DFT results

According to GGA-PBEsol, Fe3Ga2Ge4 (space group Cmcm) has a cell volume per atom of 13 Å³/atom.